Simulation summary

revPBE run on ordered Sb2Se1.5Te1.5 (C2/m, monoclinic) (remark: doubtful: the gap is so narrow that the bands may be inverted) finished: hole mass (harmonic mean over directions) = 0.238 m_e
optB88-vdW run on ordered W0.5Mo0.5SSe (Cm, monoclinic) finished: hole mass (harmonic mean over directions) = 0.797 m_e
GGA-PBEsol run on sodium antimonite (NaSbO2) (C2/c, monoclinic) finished: hole mass (harmonic mean over directions) = 0.855 m_e, shear modulus (Hill average) = 23.35 GPa, Young's modulus (Hill average) = 58.77 GPa, Poisson's ratio (Hill average) = 0.258, longitudinal speed of sound in a polycrystal = 3.841 km/s
PBEsol+D3 run on ordered Ge1.5SnSi0.5N4 (Pm, monoclinic) (remark: doubtful) finished: hole mass (harmonic mean over directions) = 1.828 m_e